When a Ga atom (neighbours O at 1.89, 1.90, 1.97 and 1.99 Å; H at 1.70 Å; nearest metal Zn at 2.76 Å; 1.7 Å from the defect) at an O vacancy with one H 2.4 Å away (charge -1; as H on metal; the missing O was bonded to 3 Ga; the metals nearest to the vacant site are Ga at 1.5 Å, Ga at 1.7 Å, Ga at 2.1 Å, Ga at 3.1 Å and Zn at 3.4 Å) in gallium zinc oxide (amorphous, 5 Ga per 1 Zn) is calculated with LAK ΔSCF on r2SCAN geometries (remark: not checked against measurements; a learned potential made the glass; metals trap two of the electrons; without the cell's charged background, about 0.2 eV higher per unit of positive charge), the XPS chemical shift ΔEb of the Ga 2p level relative to its mean in the defect-free film is -0.22 eV.
When the vacancy–scandium complex (V_N–Sc_Ga) in gallium nitride (charge +1, atom: Ga with 3 N at 1.92 to 1.95 Å, 2.0 Å from the defect) is calculated with r2SCAN ΔSCF (remark: such values missed their lab check, which had only other elements), the Ga 2p BE shift vs. pristine crystal is 0.58 eV, the Ga 2p initial-state CLS vs. defect-free bulk is 0.97 eV and the core-hole screening component of the gallium 2p XPS chemical shift vs. the defect-free crystal is -0.39 eV.
We ran r2SCAN ΔSCF on a Ga atom (with a share of the trapped electrons; neighbours O at 1.84, 1.93 and 2.01 Å; nearest metal Zn at 2.39 Å; 1.67 Å from the defect) at an O vacancy with one H 3.5 Å away (charge -1; as H on metal; the missing O was bonded to 1 Ga and 3 Zn; the metals nearest to the vacant site are Zn at 1.5 Å, Ga at 1.7 Å, Zn at 2.0 Å, In at 3.3 Å and Ga at 3.5 Å) in a-In–Ga–Zn–O with cation ratio In:Ga:Zn = 3:2:1 (remark: not checked against measurements; a learned potential made the glass; metals trap two of the electrons, and in HSE06 such forms are almost never as stable as charge +1; without the cell's charged background, about 0.2 eV higher per unit of positive charge) and found that its XPS chemical shift ΔEb of the Ga 2p level relative to its mean in the defect-free film is -0.34 eV.
When a Ga atom (neighbours O at 1.82, 1.85, 1.96 and 1.97 Å; nearest metal Ga at 3.14 Å; 3.32 Å from the defect) at an O vacancy (charge +2; the missing O was bonded to 3 Ga; nearest metals Ga at 1.6 Å, Ga at 2.5 Å, Ga at 2.7 Å, Ga at 3.2 Å and Ga at 3.3 Å) in amorphous Ga2O3 (a-Ga2O3) is calculated with LAK ΔSCF on r2SCAN geometries (remark: not checked against measurements; a learned potential made the glass; without the cell's charged background, about 0.2 eV higher per unit of positive charge), the XPS chemical shift ΔEb of the Ga 2p level relative to its mean in the defect-free film is 0.61 eV.